Compound; Space group; System; Theory; Energy of adsorption of COOH from the D4-corrected HSE06 hybrid functional [eV]; E_ads(COOH) − E_ads(HCOO) (HSE06+D4) [eV]; Energy of adsorption of HCOO from the D4-corrected HSE06 hybrid functional [eV]
Ag7Sn; Fm-3m; (111) surface; the study of adsorption in HSE06+D4 (starting from r2SCAN+rVV10's structures); -0.20; 0.83; -1.03
Ba3AgSn3; C2/m; (20-1) surface; the study of adsorption in HSE06+D4 (starting from r2SCAN+rVV10's structures); -1.55; 1.18; -2.72
Ag5Al5La2 (001); Pmmm; -; the study of adsorption in HSE06+D4 (starting from r2SCAN's structures); -2.10; 1.30; -3.40
Sr3Au3Al2; Cmcm; (010) surface; the study of adsorption in HSE06+D4 (starting from r2SCAN's structures); -1.54; 1.95; -3.49